Calculated properties

We ran vdW-DF3-opt2 on VSn [R-3m] and found that its mean atomic volume is 17.9 A^3/atom. We ran HISS+SOC on Ca2 Sn1 Te3 [Immm] (uniaxial strain ε = +1% along [010]) and found that its theoretical lowest direct bandgap is 1.672 eV. When Ga1 In1 P1 Sb1 [P3m1] is calculated with DFT (r2SCAN) (remark: doubtful: the k-mesh, or the interpolation on it, may be too coarse), the isotropic average of the lattice thermal conductivity tensor at 300 K is 9.103 W/m-K, the phonon thermal conductivity κ_ph in the plane normal to c at 300 K is 9.711 W/m-K, the lattice thermal conductivity parallel to c (300 K) is 7.889 W/m-K and the κ_l,avg (300 K, no isotope scattering) is 9.162 W/m-K. When Nb2Rh2In [I4/mmm] is calculated with optPBE-vdW, the D(E) averaged from about 0.4 eV below to about 0.4 eV above E_F is 0.848 states/eV per atom. When Ga1 O2 S1 Y1 [P4mm] is calculated with r2SCAN+rVV10, the mean atomic volume is 15.3 A^3/atom. When Bi1 Cd2 O6 Sc1 [R3] is calculated with DFT-PBEsol, the Debye temperature from elastic constants is 411.6 K. We ran DFT-PBEsol on Na2 Pt3 Te4 [Fmmm] and found that its enthalpy of formation is -0.42 eV/atom. In the lab, Mg1 O3 Ti1 (geikielite (hexagonal), R-3) shows a refractive index of 2.19 (mean index). When Mg1 O3 Ti1 [R32] is calculated with DFT-PBEsol, the lowest q = 0 optical phonon frequency ν_opt (minus sign if imaginary) is -182.9 cm-1, the direction-averaged optical dielectric constant is 6.290, the directionally averaged long-wavelength refractive index is 2.508 and the n_e − n_o is 0.171. We ran DFT-PBEsol on C1 N3 Nb2 Ta2 [Amm2] and found that its mean atomic volume is 10.8 A^3/atom. When MoNi2Ga [P4/mmm] is calculated with DFT (LDA), the mean atomic volume is 11.9 A^3/atom. When HfZrS2Se2 [Cm] (+1% uniaxial strain along [010]) is calculated with r2SCAN+D3(BJ) (remark: without LO-TO splitting), the highest-frequency Γ mode without LO–TO splitting is 307 cm-1. When Ge2 La1 Pd2 Zr1 [P-3m1] is calculated with optPBE-vdW, the mean atomic volume is 20.5 A^3/atom. When In1 Pt2 Zn1 [Pmm2] is calculated with PET-OMat-S (machine-learned potential), the polycrystalline shear modulus in the Voigt-Reuss-Hill approximation is 31.25 GPa, the Young's modulus E in the Hill approximation is 87.70 GPa, the Poisson's ratio (Voigt–Reuss–Hill average) is 0.403, the aggregate compressional wave velocity V_P is 3.666 km s⁻¹, the shear sound speed (polycrystalline) is 1.477 km s⁻¹ and the Debye temperature from elastic constants is 195.5 K. We ran DFT (r2SCAN) on Ge1 Zr1 [Cmcm] and found that its bulk modulus B is 131 GPa. When AuF2 [Cmce] (-1% uniaxial strain along [001]) is calculated with rVV10, the mean atomic volume is 15.7 A^3/atom. When Pd1 Zn2 [Fm-3m] is calculated with MACE-MPA-0 (machine-learned potential), the enthalpy of formation is -0.24 eV/atom. We ran DFT (r2SCAN) on TiSiO4 [I-4m2] and found that its enthalpy of formation is -3.06 eV/atom. When CsRbAuBi [Ama2] is calculated with GW (G0W0@r2SCAN), the theoretical lowest direct bandgap is 1.620 eV. We ran GFN1-xTB (tight binding) on As1 B4 N2 P1 [P3m1] (external pressure of 6 GPa) and found that its mean atomic volume is 9.1 A^3/atom. We ran SevenNet-0 (machine-learned potential) on Au2 In1 Ni1 [I-4m2] and found that its enthalpy of formation is -0.07 eV/atom. We ran DFT (r2SCAN) on Al4 As4 Cd1 S1 [R3m] and found that its enthalpy of formation is -0.68 eV/atom. We ran DFT-PBEsol on As2 Ca1 Si1 [I-42d] (remark: without LO-TO splitting) and found that its highest-frequency Γ mode without LO–TO splitting is 412 cm-1. We ran DFT (r2SCAN) on Lu1 O8 Ta2 Y1 [C2] (remark: without LO-TO splitting) and found that its highest-frequency Γ mode without LO–TO splitting is 822 cm-1. We ran hybrid DFT (HSE06) on Ga1 In1 Li2 O4 [I-4] and found that its lowest q = 0 optical phonon frequency ν_opt (minus sign if imaginary) is 163.4 cm-1.